DFT results

Formula  Space group  Functional  Result
IrGeBi3Br2  Cm, #8  DFT (PBE)  formation enthalpy -0.30 eV atom⁻¹
Mn2LaBaO6  R32, #155  r2SCAN meta-GGA  D_calc 6.74 g cm⁻³; cohesive energy 5.73 eV atom⁻¹; density of states at the Fermi energy 0.106 per eV per atom
Hg2MnMg  Fm-3m, #225  r2SCAN meta-GGA  formation enthalpy -0.09 eV atom⁻¹
Ba2Co2O5  I4/mmm  r²SCAN+U  D_calc 6.12 g cm⁻³
ZIS (ZnIn2S4)  Cmc21, #36  r²SCAN+rVV10  formation enthalpy -0.81 eV atom⁻¹
La2CsI5  P4/mbm, #127  HSE06+D3  mean atomic volume 39.1 Å³ per atom
Mn3Na2Cl8  R-3m, #166  DFT (PBE)  site magnetic moment (max.) 4.37 μB; magnetization 0.00 T; magnetic energy difference ΔE = E_other − EFM (lowest-energy other order) -10 meV per magnetic atom
yttrium(III) telluride (Y2Te3)  R-3m, #166  DFT (PBE)  computed band gap 1.13 eV
AuMgY  P-62m, #189  r2SCAN meta-GGA  D_calc 7.58 g cm⁻³; energy relative to competing phases -54 meV atom⁻¹; cohesive energy 3.82 eV atom⁻¹; density of states at the Fermi energy 0.70 per eV per atom
InMnCl3  Pm-3m, #221  r²SCAN+U fit to orders, Monte Carlo  antiferromagnetic ordering temperature T_N by total-energy mapping 106 K
KTaN2  Pna21  r²SCAN+rVV10  D_calc 5.66 g cm⁻³; energy relative to competing phases -233 meV atom⁻¹; cohesive energy 5.85 eV atom⁻¹
copper vanadium selenide (Cu3VSe4)  I-42m, #121  DFT (PBE)  net spin moment 0.00 μ_B/atom